Simulation summary

Crystal  Symmetry  Case  Method  Remark  Result
HfZrO4  Pc  W on Hf's site next to a vacancy of O, polar orthorhombic phase, Hf and Zr in alternate (001) planes, charge +3, spin 1/2, on the O site with 2 Hf and 2 Zr at a mean 2.19 Å, about C1 symmetry, nucleus: O with 1 W at 1.95 Å, 2 Zr at 2.12 to 2.32 Å and 1 Hf at 2.64 Å, 1.95 Å from the atom with the most spin  hybrid DFT (HSE06)  -  isotropic ¹⁷O hyperfine coupling a 0.66 MHz; axial ¹⁷O hyperfine coupling b (A∥ = a + 2b) -7.72 MHz; quadrupole coupling eQVzz/h of ¹⁷O 2.17 MHz; field-gradient asymmetry η 0.83; net spin on the atom (in its Voronoi cell) 0.054 electrons; net p spin on the atom (in its PAW sphere) 0.019 electrons
TiN(111) capped by a complete NH layer occupying the next N layer's sites  -  reaction N-H* + Ti(OiPr)4 → N-Ti(OiPr)3* + iPrOH (first ligand exchange), periodic surface cell, 0.93 nm²  r²SCAN+rVV10  crowded by its periodic images  Bader charge of the reacting Ti atom at the transition state 2.26 e; Bader charge of the reacting O atom at the transition state -1.19 e
a-InZnO (In:Zn = 1:5)  -  Zn atom (bonded to 4 O at 1.99 to 2.11 Å), defect-free, melt-quenched sample 5  r²SCAN with semicore states  such values missed their lab check; a learned potential made the glass  quadrupole coupling C_Q of ⁶⁷Zn 36.5 MHz
amorphous In-Ga-Zn oxide (In:Ga:Zn = 4:1:1)  -  Ga atom (with a share of the trapped electrons; neighbours O at 1.94, 1.95, 1.97 and 2.19 Å; nearest metal In at 2.81 Å; 1.69 Å from the defect) at an O vacancy with one H 2.6 Å away (charge -1; as H on metal; the missing O was bonded to 3 In and 1 Zn; the metals nearest to the vacant site are Ga at 1.7 Å, In at 1.7 Å, In at 2.5 Å, In at 2.9 Å and Zn at 3.2 Å)  DFT (r2SCAN)  such values missed their lab check; a learned potential made the glass; metals trap two of the electrons, and in HSE06 such forms are almost never as stable as charge +1; the sign means little, as η is near 1  quadrupole coupling C_Q of ⁷¹Ga 8.9 MHz; field-gradient asymmetry η 0.81
4H-silicon carbide  -  B(C)–As(Si), on the quasi-cubic site of C and the quasi-cubic site of Si, net spin 1 μB at charge +1 and 0 μB at charge 0  HSE06 + one-dimensional multiphonon theory  the carrier changes its orbital on the way; near or past the s-wave limit, so it only shows fast capture; such values missed their lab check badly, and real capture can be far faster  direct multiphonon capture cross-section at 300 K (hole capture at charge 0) 2e-14 cm²; direct multiphonon capture cross-section at 150 K (hole capture at charge 0) 2.9e-14 cm²; direct multiphonon capture cross-section at 450 K (hole capture at charge 0) 1.7e-14 cm²; direct multiphonon capture coefficient at 300 K (hole capture at charge 0) 1.9e-07 cm³/s; activation energy of the capture cross-section near 300 K (hole capture at charge 0) -0.01 eV
amorphous InGaZnO4 with 6.9 OH per nm²  -  band of the torsion of OH bonded to Ga (mixed with the bend of OH bonded to In and Zr; 2 modes per cell) at the reacting site after the step O-ZrCl3* + H2O → O-ZrCl2(OH)* + HCl (earlier: ZrCl4 binds at O-H and loses Cl as HCl), 1.2 nm² cell  r²SCAN+rVV10  not checked against measurements; one small patch, and a learned potential made the glass; other bonds also changed, which the equation doesn't show; the product may have lower forms  infrared intensity (per cell, field normal to the surface) 36 km/mol
bare Ni(111) substrate  -  ordered monolayer of the alkyne C14H26 (R-C≡CH → RCC* + ½ H2, R = dodecyl), coverage 4.81 molecules nm⁻², 1 per surface cell  BEEF-vdW on rev-vdW-DF2 geometries  not checked against measurements; uncertain by about 0.2 μB  change in the ferromagnetic slab's spin moment on coating -1.2 μB per molecule
SrHfO₃ perovskite (1 Zn_Hf + 1 O vacancy per 8 f.u.)  -  most stable configuration found, fully relaxed, P1 symmetry, pseudocubic a ≤ b ≤ c, clamped single-domain values at 0 K  r²SCAN+rVV10 with PBEsol's Born charges and ε∞  not checked against measurements  permittivity between fields of ±1 MV/cm (along a) 26.3; polarization induced by 1 MV/cm (along a, in the stiffer sense) 2.24 μC/cm²; energy density stored at 1 MV/cm (along a, in the stiffer sense) 1.11 J/cm³; polarization induced by 1 MV/cm (along a, in the softer sense) 2.24 μC/cm²; energy density stored at 1 MV/cm (along a, in the softer sense) 1.12 J/cm³
substitutional Cu on a Si site at the tetragonal MoSi₂(110)/β-Si₃N₄(0001) coincidence interface  -  solute substitution for Si at a distance of 1.0 Å from the interface plane, one solute per 0.53 nm², 3:1 surface-cell coincidence, 29.9° rotation, strain on Si₃N₄ 3.1% and 2.8%  DFT (r2SCAN)  not checked against measurements; an idealized interface, with no sites tried inside the Si3N4  segregation energy from a substitutional site in bulk MoSi2 (negative if bound) 0.22 eV
a-InGaZnO (In:Ga:Zn = 2:3:1)  -  O atom (bonded to 1 In and 2 Ga; 3.76 Å from the defect) at interstitial H (charge -1; as a hydroxyl; nearest metals Zn at 2.4 Å, In at 2.5 Å, In at 2.5 Å, Ga at 2.7 Å and Ga at 2.7 Å)  DFT (r2SCAN)  not checked against measurements; a learned potential made the glass; metals trap two of the electrons, and in HSE06 such forms are almost never as stable as charge +1; without the cell's charged background, about 0.2 eV higher per unit of positive charge; with the core hole its sign may differ  initial-state O 1s binding-energy shift (relative to its element's mean in the defect-free film) 0.04 eV; initial-state O 1s binding-energy shift (relative to the same atom without the defect) 0.00 eV
free-standing (1̄11) slab of monoclinic (P21/c) Hf₀.₅Zr₀.₅O₂ with 6 cation layers  -  plane-by-plane Hf–Zr alternation, no passivation, Ba_Hf ×1 and V_O ×1 per 44 Å², dopants in the second cation plane  PBEsol on r²SCAN+rVV10 geometries  the same calculation in r2SCAN+rVV10 missed its lab check  segregation energy from the film's middle (negative if favorable) -0.302 eV per Ba
reaction Mo(CH2CHCH2)Cp(CO)2* → Mo(CH2CHCH2)(CO)2* + (Cp)* on Mo(321) precovered with 10.8 NH per nm²  -  cell cross-section 1.67 nm^2  RPBE//rev-vdW-DF2  an adsorbed state may be short-lived; it may split as it lands; the path may rise further; only an estimate, as no saddle converged; the reactant is unbound in this method, so this means little  activation barrier from the adsorbed reactant 2.80 eV
a-InGaO (In:Ga = 3:1)  -  Ga atom (bonded to 4 O; 3.25 Å from the defect) at interstitial H (charge -1; as H on metal; nearest metals Ga at 1.7 Å, In at 2.3 Å, Ga at 2.9 Å, Ga at 3.2 Å and In at 3.3 Å)  DFT (r2SCAN)  such values missed their lab check; a learned potential made the glass; usually not the lowest form at this charge; the sign means little, as η is near 1  quadrupole coupling C_Q of ⁷¹Ga -20.4 MHz; field-gradient asymmetry η 0.97
SiCl₄(ads) → SiCl₃(ads) + Cl(ads) on Si-terminated tetragonal MoSi₂(112), CO-precovered at 8.1 nm⁻²  -  cell cross-section 1.24 nm^2  optB88-vdW//rev-vdW-DF2  the same calculation in rev-vdW-DF2 missed its lab check on clean surfaces' barriers; the layer has a lower arrangement that the search missed; the surface itself rearranges; counts from the reactant's rearranged layer; the top may be too high, as its layer is in a higher form than the reactant's; may include a further rebuilding of the surface  energy of the transition state relative to the gas-phase reactant 0.44 eV; energy of the transition state less that on the clean surface, both relative to the gas 0.08 eV
surface reaction cyclo[C(O)CCH₂CHCHCCHCH](ads) → cyclo[C(O)CCHCHCHCCHCH](ads) + H(ads) on Rh(100)  -  -  rev-vdW-DF2  not checked against measurements  reaction energy (each species adsorbed separately) -0.05 eV
hybrid organosilica glass (SiCOH) with CH₂ substituted for one in four bridging oxygens (simulation cell Si₃₂C₁₆O₄₈H₃₂)  -  reaction Si-O + CH3OH → Si-OCH3 + H-O of one molecule with one Si-O bond, search over bonds of this kind, lowest result  PBE0-D3(BJ) on r²SCAN+rVV10 geometries  the same calculation in r2SCAN+rVV10 missed its lab check on reaction energies; the glass is a bond-switching model  reaction energy (from the free gas and the empty glass, negative if favourable) -0.20 eV